DFT results

Within HSE06 hybrid DFT, FeCoSi2 (P4/mmm) is found to have a transverse elastic wave velocity in the polycrystal of 3.326 km/s and a θD from elastic constants of 512.1 K.
triclinic RbScZnBr3Cl3 (P1) was studied in SevenNet-l3i5+D3(BJ) (machine-learned potential), where its transverse elastic wave velocity in the polycrystal equals 1.331 km/s and its θD from elastic constants equals 142.3 K.
monoclinic Y3Tl3S3TeSe2 (Cm) was studied in DFT (PBEsol), where its transverse elastic wave velocity in the polycrystal equals 1.960 km/s and its θD from elastic constants equals 215.6 K.
Within PET-OMAD-S (machine-learned potential), cubic NiAu3In8 (Pm-3m) is found to have a transverse elastic wave velocity in the polycrystal of 1.541 km/s and a θD from elastic constants of 183.8 K.
monoclinic ordered Mg0.75Cd0.25S0.75Se0.25 (Cm) was studied in PET-OMAD-S (machine-learned potential), where its transverse elastic wave velocity in the polycrystal equals 2.200 km/s and its θD from elastic constants equals 256.3 K.
trigonal ordered AlAs0.5Sb0.5 (P3m1) was studied in DFT (PBEsol), where its transverse elastic wave velocity in the polycrystal equals 2.837 km/s and its θD from elastic constants equals 317.8 K.
Within PBEsol+U, LiAg3TiSe3S (R3m) is found to have a transverse elastic wave velocity in the polycrystal of 1.591 km/s and a θD from elastic constants of 183.9 K.
monoclinic ordered LaAl0.5In0.5O3 (P2_1/c) was studied in DFT (PBEsol), where its transverse elastic wave velocity in the polycrystal equals 3.319 km/s and its θD from elastic constants equals 477.2 K.